First-principles data

monoclinic sodium indium tungsten oxide (NaInW2O8) (P2/c) | PBE0 | magnetic moment: 0.00 Bohr magnetons per atom
YZrGa3 (Immm) | r2SCAN (remark: the magnetic order is undecided) | magnetic moment: 0.04 Bohr magnetons per atom